{"compound": "180° polarization domain wall on (31-40) in wurtzite-structure BN", "system": "kinked IDB*, kink spacing 3½ cells, migrating by kink motion, +2% biaxial strain perpendicular to the polar axis", "method": "PBEsol", "remark": "not checked against measurements; the path didn't fully converge", "energy barrier for domain-wall motion by one step, per unit area [mJ/m²]": 436.5}
{"compound": "amorphous InGaZnO4 with a low mass density of 5.53 g cm⁻³", "system": "O atom (bonded to 1 In, 1 Ga and 1 Zn; 2.80 Å from the defect) at interstitial H (charge -1; as H on metal; nearest metals In at 1.9 Å, In at 2.0 Å, Zn at 2.2 Å, Ga at 3.2 Å and Zn at 3.3 Å)", "method": "r2SCAN", "remark": "such values missed their lab check; a learned potential made the glass; usually not the lowest form at this charge", "nuclear quadrupole coupling constant C_Q of ¹⁷O [MHz]": 4.27, "quadrupolar asymmetry": 0.83}